At the r2SCAN+rVV10, harmonic level, Hf12Ti8Be2Ga5Sb9 [P-62m] (element: Sb) shows a single-axis r.m.s. atomic displacement √⟨u²⟩ of Sb at T = 298 K (r2SCAN meta-GGA) of 0.067 Å.